First-principles data

Q: What does r2SCAN meta-GGA give for a (100) thin film of Sb1 Sc5 Se5 (slab thickness of about 12 Å, surface indexed in the ordered cell)?
A: The near-Fermi-level density of states (DOS, window half-width ≈ 0.2 eV) is 0.474 states/eV per atom.

Task: estimate the HSE12s result for Pt1 Si1 Zr1 (10-10) (P63mc, No. 186) (10.9 Å thick film) (remark: doubtful: the cells may differ in a second way, such as a distortion that only some of them made, so their differences needn't come from the stated change).
Answer: near-Fermi-level density of states (DOS, window half-width ≈ 0.2 eV) 0.569 states/eV per atom

Task: estimate the HSE06 hybrid DFT result for Ba1 Ge3 Pt1 (1 0 0) (I4mm, No. 107) (6.8 Å thick film) (remark: doubtful).
Answer: near-Fermi-level density of states (DOS, window half-width ≈ 0.2 eV) 0.347 states/eV per atom

Task: estimate the MVS result for Hf1 N2 Y1 (11-20) (R-3m, No. 166) (4.9 Å thick film).
Answer: near-Fermi-level density of states (DOS, window half-width ≈ 0.2 eV) 0.515 states/eV per atom

Q: What does HISS give for hexagonal yttrium disilicide (10-11) (10.4 Å thick film)?
A: The near-Fermi-level density of states (DOS, window half-width ≈ 0.2 eV) is 0.353 states/eV per atom.

Task: estimate the r2SCAN+D3(BJ)-ATM result for C2 Ga2 Ta1 V3 (P3m1, No. 156).
Answer: near-Fermi-level density of states (DOS, window half-width ≈ 0.2 eV) 0.544 states/eV per atom

Q: What does DFT-LDA give for C1 Ge1 Si6 (11-20) (R3m, No. 160) (7.4 Å thick film)?
A: The near-Fermi-level density of states (DOS, window half-width ≈ 0.2 eV) is 0.236 states/eV per atom.

Task: estimate the HSE06 hybrid DFT result for a (100) thin film of scandium nickel borocarbide (ScNi2B2C) (thickness t ≈ 8 Å (ordered-cell indices), Cu substitution at the outermost Ni sites).
Answer: near-Fermi-level density of states (DOS, window half-width ≈ 0.2 eV) 0.291 states/eV per atom, near-EF spin polarization 1.60 % and largest on-site spin moment 0.201 μB

Q: What does HSEsol give for the (100) surface of Pd2Ni (I4/mmm) (6.8 Å film)?
A: The near-Fermi-level density of states (DOS, window half-width ≈ 0.2 eV) is 0.320 states/eV per atom, the near-EF spin polarization is -33.25 % and the largest on-site spin moment is 1.467 μB.

Task: estimate the HSE06 hybrid DFT result for Sr5Ca2 (C2/m).
Answer: near-Fermi-level density of states (DOS, window half-width ≈ 0.2 eV) 1.094 states/eV per atom

Q: What does v2-sregTM give for C1 Ti1 V1 (R3m, No. 160)?
A: The near-Fermi-level density of states (DOS, window half-width ≈ 0.2 eV) is 0.865 states/eV per atom and the ⟨vF⟩ is 2.710 10⁵ m/s.

Q: What does DFT (PBEsol) give for the (010) surface of Ca3PdNi (P21/m) (8.3 Å film)?
A: The near-Fermi-level density of states (DOS, window half-width ≈ 0.2 eV) is 0.722 states/eV per atom.